First-principles data

At the DFT (r2SCAN) level, PrCu2Si2 in I4/mmm shows an interband contribution to ε_2 at 3 eV of 13 and an interband contribution to ε_2 at 5 eV of 9.4.
At the DFT (r2SCAN) level, ZrMoMn4 in F-43m shows an interband contribution to ε_2 at 3 eV of 19 and an interband contribution to ε_2 at 5 eV of 11.
At the DFT (r2SCAN) level, Hf2CS in R3m shows an interband contribution to ε_2 at 3 eV of 9.9 and an interband contribution to ε_2 at 5 eV of 9.7.
According to DFT (r2SCAN), ZrPd4Sb in Cmmm has an interband contribution to ε_2 at 0.5 eV of 13, an interband contribution to ε_2 at 0.75 eV of 18, an interband contribution to ε_2 at 1 eV of 19, an interband contribution to ε_2 at 1.25 eV of 15, an interband contribution to ε_2 at 1.5 eV of 19 and an interband contribution to ε_2 at 2 eV of 21.
According to DFT (r2SCAN), Sc8C3S4F in R-3m has an interband contribution to ε_2 at 0.5 eV of 22, an interband contribution to ε_2 at 0.75 eV of 11, an interband contribution to ε_2 at 1 eV of 6.5, an interband contribution to ε_2 at 1.25 eV of 5.6, an interband contribution to ε_2 at 1.5 eV of 4.4 and an interband contribution to ε_2 at 2 eV of 3.9.
According to DFT (r2SCAN), Mo2Zn9Al3 in P-3m1 has an interband contribution to ε_2 at 0.5 eV of 38, an interband contribution to ε_2 at 0.75 eV of 13, an interband contribution to ε_2 at 1 eV of 8.8, an interband contribution to ε_2 at 1.25 eV of 10, an interband contribution to ε_2 at 1.5 eV of 9.0 and an interband contribution to ε_2 at 2 eV of 12.
According to DFT (r2SCAN), Ca2MgPt3Zn4 in P-4m2 has an interband contribution to ε_2 at 0.5 eV of 97, an interband contribution to ε_2 at 0.75 eV of 62, an interband contribution to ε_2 at 1 eV of 41, an interband contribution to ε_2 at 1.25 eV of 29, an interband contribution to ε_2 at 1.5 eV of 20 and an interband contribution to ε_2 at 2 eV of 17.
According to DFT (r2SCAN), Y2ZrIn3 in P4/mmm has an interband contribution to ε_2 at 3 eV of 15 and an interband contribution to ε_2 at 5 eV of 8.9.